Simulation summary

Ga3Al3P4N2 (P3m1, no. 156) by PET-OMAD-S (machine-learned potential) -> elastic constant C44 41.79 GPa, Poisson's ratio (Hill average) 0.293, Vickers hardness (empirical estimate) 7.285 GPa, longitudinal speed of sound in a polycrystal 6.726 km/s, transverse speed of sound in a polycrystal 3.637 km/s, elastic Debye temperature 472.1 K
IrSi2 (Fm-3m, no. 225) by WC -> elastic constant C44 35.27 GPa, Poisson's ratio (Hill average) 0.440, longitudinal speed of sound in a polycrystal 4.988 km/s, transverse speed of sound in a polycrystal 1.639 km/s, elastic Debye temperature 223.5 K